DFT results

formula & case & functional & shortest Cu–Sb distance around Cu (×4) [Å] & stretching force constant between copper and each of its 4 nearest antimony atoms [eV/Å²] \\
\hline
zinc-blende aluminum antimonide & copper-on-aluminum substitution (CuAl), charge state -2 & r2SCAN & 2.54 & 3.8 \\